Simulation summary

compound, case, method, remark, mean CN_eff(Al), average nearest-neighbor bond length of Al [angstrom], mean Al Bader charge [e], shortest Al–Al distance [angstrom], closest Al-to-O-vacancy distance [angstrom], bond-vector change averaged over bonds far from the dopants [angstrom]
a free-standing (-111) film of 6 cation layers cut from monoclinic (P21/c) ZrO2, "bare, doped with 2 Al for Zr and 1 O vacancy per 44 Å² cell, dopants in the outermost cation layer", r2SCAN+rVV10, not checked against measurements, 4.35, 1.831, 2.49, 3.25, 2.34, 0.01